Calculations on InSc3Al2N6 (P3m1) with BLYP (remark: doubtful: it includes the strain energy of another functional's geometry) yield a ΔE_f of -1.3 eV per atom.

Calculations on Ru2Co2NiSi10 (R3m) (-0.75% uniaxial strain along [0001]) with SevenNet-0 (machine-learned potential) yield a V/N of 14 Å^3/atom.